Calculated properties

Formula  Case  Functional  Remark  Lowest-energy charge state over the entire GaN bandgap [e]
O-vacancy defect near the interface between HfO2 and GaN(0001)  3.0 Å into amorphous HfO2 from interface 1 (Ga face, (0001), of GaN), site bonded to 3 Hf  r²SCAN  one site in one model; shallow levels aren't counted; the defect moves or rebonds away from this site; a lower structure may be missing  2
S at the site of a nitrogen dangling bond with three Ga neighbours, near the interface of an Al2SiO5 on GaN(0001) stack  interface 2 (Al2SiO5 on N-polar GaN(000-1)), 1.2 Å into the GaN  HSE06  one site in one model; shallow levels aren't counted  0.00